Simulation summary

Crystal  Case  Functional  Vertical displacement of TiO4 at 114.72 fs [angstrom]
pristine TiN(100) after an uptake of 8.4 O atoms nm⁻²  recoil ejection of TiO4 from the surface, single trajectory, E_recoil = 29.64 eV, TiO4 with its bridging ligands kicked collectively along the outward normal, 1 Ti–N + 4 O–Ti bonds to the surface, Ti depth 0.25 Å below the top atom, cell area 0.71 nm², 0 K  r2SCAN molecular dynamics  3.50